Computed values

crystal  space group  theory  ωp [eV]  RMS Fermi velocity [×10⁵ m/s]  resistivity–mean free path product (ρλ) [×10⁻¹⁶ Ω m²]  smallest principal plasma frequency [eV]  largest intraband plasma frequency [eV]  resistivity scaling figure of merit ρλ for the best axis [×10⁻¹⁶ Ω m²]
Sn6PTe3S2  C2/m, monoclinic  r2SCAN+rVV10  3.73  7.05  26.5  3.55  3.95  24.0